HSE06 on r²SCAN geometries gives an In atom (neighbours O at 2.06, 2.11, 2.13, 2.18 and 2.22 Å; nearest metal Zn at 2.99 Å; 3.53 Å from the defect) at an O vacancy (charge +1; the missing O was bonded to 3 In and 1 Zn; nearest metals In at 2.3 Å, Zn at 2.5 Å, In at 2.5 Å, In at 2.6 Å and In at 3.0 Å) in In-Ga-Zn oxide (amorphous, 1:3:6 metal atomic ratio) (remark: not checked against measurements; a learned potential made the glass; it may ionize in a larger cell; this method's Ga and In couplings were 30 to 70% too small in two measured radicals; the isotropic part lacks core polarization; this form is never the stable one in HSE06) an isotropic ¹¹⁵In hyperfine coupling of 113 MHz, a principal ¹¹⁵In hyperfine value (smallest in size) of 111 MHz, a principal ¹¹⁵In hyperfine value (middle in size) of 112 MHz and a principal ¹¹⁵In hyperfine value (largest in size) of 116 MHz.
CCSD(T)//ωB97X-D3(BJ) gives the reaction CHClI(g) + e⁻ → CHI⁺(g) + Cl⁻(g) + e⁻ (remark: not checked against measurements) a thermochemical threshold energy at 0 K of 8.62 eV.
rev-vdW-DF2 predicts that Ta(cyclo[CCHCHCHCH])Cp adsorbed on Si-terminated TaSi2(10-12) has a net Bader charge on the adsorbate of -0.28 e, a work function change on adsorption (one adsorbate per 2.04 nm²) of -0.71 eV and a highest harmonic wavenumber of the adsorbate of 3155 cm-1.
RPBE//rev-vdW-DF2 gives CH₃CH₂CH on the Si-terminated PtSi(011) surface (axes b < a < c) (remark: the same calculation in rev-vdW-DF2 missed its lab check) a formation energy (against CH4(g) and H2(g)) of 2.98 eV.
optB88-vdW//rev-vdW-DF2 gives the splitting of surface-bound IrO into adsorbed iridium and oxygen atoms on Ir(211) (remark: this method puts whole depositions too far uphill) a reaction energy (each species adsorbed separately) of 0.08 eV.
r²SCAN+rVV10 gives the etch step COF2(g) → COF (on 1 Hf and 1 O) + F (on 1 Hf) (COF2 breaking its C-F bond) on pristine monoclinic HfO₂(1̄11) (simulation cell with a 1.31 nm² cross-section parallel to the surface) (remark: not checked against measurements) an adsorption energy before reaction (negative if bound) of -0.85 eV and a reaction energy (from the separated reactants to the product) of -3.14 eV.
r²SCAN+rVV10 gives monoclinic (P21/c) Hf₀.₅Zr₀.₅O₂ with Al on 6.25% and Y on 6.25% of cation sites and compensating vacancies on 3.12% of O sites (zero external stress, random alloy modelled by one Hf₁₄Zr₁₄Al₂Y₂O₆₂ SQS) a mean Born effective charge of Al of 3.30 e, a mean Born effective charge of Hf of 5.10 e, a mean Born effective charge of Zr of 5.16 e, a mean Born effective charge of Y of 3.91 e and a mean Born effective charge of O of -2.55 e.
ωB97M-V//ωB97X-D3(BJ) predicts that gaseous MeNH2 (name: methylamine) has a change in the cation's energy on relaxing from the neutral's geometry of -0.68 eV.
PBEsol ΔSCF on r²SCAN+rVV10 geometries gives a surface O atom (bonded to 4 Zr; 2.0 Å below the surface's top heavy atom; one of 4 alike) of bare monoclinic ZrO2(001) (remark: its lab check passed, but had no case like this; the surface is metastable, as it has a lower form) a core-level O 1s binding energy (from the vacuum level, calibrated to one measured line) of 536.10 eV and a core-level O 1s binding-energy shift (relative to the substrate's own line) of 0.28 eV.
HSE06 hybrid DFT gives Cu on Ti's site in tetragonal SrTiO3 (I4/mcm) (charge -1, spin 1, about C1 symmetry, nucleus: O with 2 Ti at 1.97 Å and 2 Sr at 2.67 to 2.73 Å, 5.84 Å from the atom with the most spin) (remark: some of the distortion may be the host's own) a net p spin on the atom (in its PAW sphere) of 0.007 electrons.
r2SCAN meta-GGA gives the Σ75 (7-51)[11-2] symmetric tilt grain boundary in rock-salt MgO a shortest Mg-Mg distance of 2.57 Å, a shortest Mg-O distance of 1.88 Å and a shortest O-O distance of 2.78 Å.
r2SCAN meta-GGA predicts that t-phase Hf₀.₅Zr₀.₅O₂ (P42/nmc) with 6.25% Al (cation-site basis) and 1.56% compensating O vacancies (O-site basis) (coherent with the (001) plane of the polar phase at 0% biaxial strain, in its own most stable orientation, one SQS supercell (Hf₁₅Zr₁₅Al₂O₆₃)) (remark: the same calculation in r2SCAN+rVV10 missed its lab check; the tetragonal cell is distorted, and is tetragonal only on average) has an energy relative to the polar Pca21 film of 11.8 meV per formula unit.
PBE0-D3(BJ)//ωB97X-D3(BJ) predicts that the gas-phase dissociative ionization e⁻ + nBu → C2H5 + C2H4⁺ + 2 e⁻ (parent molecule: butyl radical) (remark: not checked against measurements) has a thermochemical threshold energy at 0 K of 11.29 eV.
r²SCAN+rVV10 gives paired Sc_Ga substituents at the 180° DW on (101̄0) in wz-GaN (zigzag IDB*, q = 0, defect sites (0.333, 0.667, 0) and (-0.667, -0.333, 0) in the nonpolar parent cell, 1 defect per 99 Å²) (remark: not checked against measurements) a binding energy to the wall (positive if they attract) of 0.117 eV and a size of its energy difference between the two domains of 0.000 eV.
r²SCAN+rVV10//rev-vdW-DF2 predicts that the dissociation of Al(CH₃CH(CH₃)O)Cl* into AlCl* and CH₃CH(CH₃)O* on Al-terminated γ-TiAl(110) (remark: the same calculation in rev-vdW-DF2 missed its lab check; the slab's lower magnetic state isn't used) has an activation barrier from the adsorbed reactant of 0.74 eV.
PBE0-D3(BJ) predicts that the gas-phase reaction Hf(NHtBu)4 → Hf(NHtBu)3 + NHtBu has a Hf-N distance to the leaving ligand in the reactant of 2.042 Å, a total Wiberg-Mayer bond order to the leaving ligand of 0.98, a relaxed force constant of the bond that breaks of 288 N/m, a Bader charge on the leaving ligand in the reactant of -0.62 e and an electronic dissociation energy to unrelaxed fragments of 441 kJ/mol.